Simulation summary

Q: What does HSE06 on r²SCAN geometries give for an H atom (of a hydroxyl; nearest O at 0.972 and 1.90 Å; its O has Ga at 2.00 Å (which has 5 O), Zn at 2.04 Å (5 O), In at 2.31 Å (5 O)) at interstitial H (charge -1; as a hydroxyl; nearest metals Ga at 2.3 Å, Ga at 2.4 Å, Zn at 2.4 Å, In at 2.6 Å and Zn at 2.7 Å) in a-InGaZnO4 (remark: such values missed their lab check, which had only other elements; a learned potential made the glass; it may ionize in a larger cell; metals trap two of the electrons, and in HSE06 such forms are almost never as stable as charge +1; includes a lasting rearrangement of the glass)?
A: The quadrupole coupling C_Q of ²H is 0.262 MHz and the field-gradient asymmetry η is 0.02.